DFT results

Within PBEsol, a V$_{La}$ (q = 0) center in Ag1 Al1 La1 Y1 (F$\bar{4}$3m, No. 216) (32 atoms per supercell) is found to have a N(E) within ~0.4 eV of E$_{F}$ of 0.917 states/eV per atom.
Within rVV10, a P$_{S}$ center (site 2 of 5) in Nb2 S5 Te3 W2 (Cm, No. 8) (1/10 substitution) (remark: doubtful: the cells may differ in a second way, such as a distortion that only some of them made, so their differences needn't come from the stated change) is found to have a N(E) within ~0.4 eV of E$_{F}$ of 0.537 states/eV per atom.
Ca1 Pt1 Si1 (P2$_{1}$3, No. 198) was studied in HSE06, where its N(E) within ~0.4 eV of E$_{F}$ equals 0.196 states/eV per atom.
A Ti$_{Hf}$ (q = 0) center (site 1 of 2) in Hf4 N6 Ti1 Zr1 (P3, No. 143) (36 atoms per supercell) was studied in r2SCAN, where its N(E) within ~0.4 eV of E$_{F}$ equals 0.288 states/eV per atom.
Within PBEsol, an Al$_{Mg}$ center in Mg1 Rh1 Y1 (Pnma, No. 62) (1/8 substitution) is found to have a N(E) within ~0.4 eV of E$_{F}$ of 0.525 states/eV per atom.
Ge2 Hf1 Ti2 (P4/mbm, No. 127) was studied in optB88-vdW, where its N(E) within ~0.4 eV of E$_{F}$ equals 0.761 states/eV per atom.
Within PBEsol, a H$_{i}$ (q = 0) center in Fe1 Mn1 Si2 (P2$_{1}$, No. 4) (32 atoms per supercell) is found to have a N(E) within ~0.4 eV of E$_{F}$ of 0.810 states/eV per atom, a near-E$_{F}$ spin polarization of -14.14 %, a total magnetic moment per cell of 6.165 μ_B and a largest local spin magnetic moment μ$_{spin}$ of 0.634 μ_B.
Au3 Cu3 Y8 Zn2 (I4/mmm, No. 139) was studied in PBEsol, where its N(E) within ~0.4 eV of E$_{F}$ equals 0.716 states/eV per atom, its G$_{VRH}$ equals 37.60 GPa, its Young's modulus E in the Hill approximation equals 97.89 GPa, its highest zone-center phonon frequency of the computed cell equals 176.6 cm⁻¹, its mixing energy relative to Y$_{4}$Au$_{3}$Zn and Y$_{4}$Cu$_{3}$Zn in the P4/mmm structure equals 0.276 meV atom⁻¹ and its ν$_{VRH}$ equals 0.302.
Within PBEsol, an Au$_{Pt}$ center (site 3 of 4) in In1 Pt9 Sn2 (P4/mmm, No. 123) (1/36 substitution) is found to have a N(E) within ~0.4 eV of E$_{F}$ of 0.417 states/eV per atom.
A C$_{i}$ (q = 0) center in Ga5 La1 Pd1 (P4/mmm, No. 123) (28 atoms per supercell) was studied in PBEsol, where its N(E) within ~0.4 eV of E$_{F}$ equals 0.370 states/eV per atom.
Within r2SCAN, ordered Ta$_{0.5}$Nb$_{0.5}$Ge$_{2}$ (C2/m, No. 12) is found to have a N(E) within ~0.4 eV of E$_{F}$ of 0.282 states/eV per atom.
A La$_{Zr}$ center in cubic Laves phase ZrCo$_{2}$ (1/8 substitution) was studied in optB88-vdW, where its N(E) within ~0.4 eV of E$_{F}$ equals 1.247 states/eV per atom.
α-titanium aluminium carbide 312 was studied in HSE06, where its N(E) within ~0.4 eV of E$_{F}$ equals 0.236 states/eV per atom.
A N$_{i}$ (q = 0) center in Hf5 N6 Y1 (C2/m, No. 12) (36 atoms per supercell) was studied in PBEsol, where its N(E) within ~0.4 eV of E$_{F}$ equals 0.236 states/eV per atom.
Within LDA, pentacopper silicide (Cu$_{5}$Si) (Cm, No. 8) is found to have a N(E) within ~0.4 eV of E$_{F}$ of 0.296 states/eV per atom.
A V$_{C}$ (q = 0) center (site 1 of 2) in C4 N1 Zr5 (C2/m, No. 12) (30 atoms per supercell) was studied in PBEsol (remark: doubtful: it relaxed to a cell whose proportions differ from the given one's by over 8%), where its N(E) within ~0.4 eV of E$_{F}$ equals 0.234 states/eV per atom.
Within PBEsol, Fe substituting for Pt (site 2 of 2) in Co4Pt3Pd (P4/mmm) (16.7% Fe) is found to have a N(E) within ~0.4 eV of E$_{F}$ of 1.147 states/eV per atom, a near-E$_{F}$ spin polarization of -56.36 %, a total magnetic moment per cell of 19.45 μ_B and a largest local spin magnetic moment μ$_{spin}$ of 2.785 μ_B.
Within mBEEF, a Ti$_{Zr}$ center in dizirconium silicide (Zr$_{2}$Si) (I4/mcm, No. 140) (1/16 substitution) is found to have a N(E) within ~0.4 eV of E$_{F}$ of 0.569 states/eV per atom.
Within PBEsol, Mo substituting for Ti in TiS (P-6m2) (1 in 18) is found to have a N(E) within ~0.4 eV of E$_{F}$ of 0.369 states/eV per atom.
Within r2SCAN+rVV10, CaMgLa4S6 (P2/m) is found to have a N(E) within ~0.4 eV of E$_{F}$ of 0.354 states/eV per atom.
Within r2SCAN+D3(BJ)+SOC, a Te$_{S}$ (q = 0) center (site 3 of 7) in S7 Ta2 Te1 W2 (P3m1, No. 156) (36 atoms per supercell) is found to have a N(E) within ~0.4 eV of E$_{F}$ of 0.390 states/eV per atom.
Within PBEsol, CaCuGa2Sn (C2) is found to have a N(E) within ~0.4 eV of E$_{F}$ of 0.222 states/eV per atom.
A V$_{Si}$ (q = 0) center (next to 4 Ni and 6 Si) in Ni1 Si4 Ti1 (C2/m, No. 12) (36 atoms per supercell) was studied in HSE06, where its N(E) within ~0.4 eV of E$_{F}$ equals 0.258 states/eV per atom.
Ir4 La2 Sb3 Sc1 (C222, No. 21) was studied in PBEsol, where its N(E) within ~0.4 eV of E$_{F}$ equals 0.607 states/eV per atom.
Nb1 O4 Ru1 (R$\bar{3}$m, No. 166) was studied in MS-B86bl, where its N(E) within ~0.4 eV of E$_{F}$ equals 0.753 states/eV per atom.
A Sn$_{Bi}$ center (site 2 of 4) in Bi8 La4 Ni3 (P$\bar{4}$m2, No. 115) (1/16 substitution) was studied in LDA, where its N(E) within ~0.4 eV of E$_{F}$ equals 0.685 states/eV per atom.
A neutral Ru vacancy (next to 1 C and 2 N) in Mo2Ru2CN (Pm) (36-atom cell) was studied in HSE06, where its N(E) within ~0.4 eV of E$_{F}$ equals 0.421 states/eV per atom.
Within TM, a neutral Mo interstitial in MoSiC2 (R3m) (32-atom cell) is found to have a N(E) within ~0.4 eV of E$_{F}$ of 0.305 states/eV per atom.
A Vac$_{S}$ (q = 0) center in C1 S1 V2 (R$\bar{3}$m, No. 166) (28 atoms per supercell) was studied in LDA, where its N(E) within ~0.4 eV of E$_{F}$ equals 0.750 states/eV per atom.
Re1 Te12 Zr14 (I4/m, No. 87) was studied in HSE06, where its N(E) within ~0.4 eV of E$_{F}$ equals 0.467 states/eV per atom.
Within PBEsol, Hf1 Ni2 Si2 Ti1 (Pmn2$_{1}$, No. 31) is found to have a N(E) within ~0.4 eV of E$_{F}$ of 0.479 states/eV per atom.
A V$_{Mg}$ (q = 0) center (10-fold site) in Al4 Ba1 Mg8 (I4/mmm, No. 139) (52 atoms per supercell) was studied in HISS, where its N(E) within ~0.4 eV of E$_{F}$ equals 0.338 states/eV per atom.